Calculated properties

With rVV10, we obtain for the copper molybdenum bromide Cu2MoBr6 [R-3, rhombohedral] a bulk modulus of 23 GPa.

Calculations on the indium gallium aluminum antimonide InGa2AlSb4 [R3m, rhombohedral] with SevenNet-0 (machine-learned potential) yield a bulk modulus of 41 GPa.

Calculations on the rubidium cadmium phosphide RbCdP [P4/nmm, tetragonal] with PBEsol yield a bulk modulus of 28 GPa.

Calculations on intermetallic Au7Cu [Fm-3m, cubic] with PBEsol yield a bulk modulus of 173 GPa.

Calculations on intermetallic CuCoZnGa [F-43m, cubic] with PBEsol yield a bulk modulus of 162 GPa.

Calculations on BaZnIn [C2/m] with PET-OMat-S (machine-learned potential) (remark: doubtful: it relaxed to a cell whose proportions differ from the given one's by over 8%) yield a bulk modulus of 26 GPa.

Calculations on Ca6Si2O [Fm-3m, cubic] with SG4 yield a bulk modulus of 47 GPa.

Calculations on intermetallic ScZr4Al [Cmmm, orthorhombic] with r2SCAN yield a bulk modulus of 87 GPa.

Calculations on YTaN2 [P63/mmc] with HSE06 yield a bulk modulus of 268 GPa.

With SevenNet-0 (machine-learned potential), we obtain for PbMoF6 [R-3] a bulk modulus of 8 GPa.

Calculations on TiNbNi [Ima2] with SevenNet-0 (machine-learned potential) yield a bulk modulus of 178 GPa.

With PET-MAD-S 1.6 (machine-learned potential), we obtain for the cesium mercury indium chloride CsHgInCl6 [P312, trigonal] a bulk modulus of 18 GPa.

With PBEsol, we obtain for NbTi5C6 [P-3m1] a bulk modulus of 276 GPa.

Calculations on the cesium potassium palladium hydride CsKPdH2 [I4mm, tetragonal] with LDA yield a bulk modulus of 19 GPa.

Calculations on intermetallic HfPtZnCu [I-4m2, tetragonal] with PET-MAD-S 1.6 (machine-learned potential) yield a bulk modulus of 160 GPa.

With PBEsol, we obtain for HgMg4Se2Te3 [Imm2, orthorhombic] a bulk modulus of 41 GPa.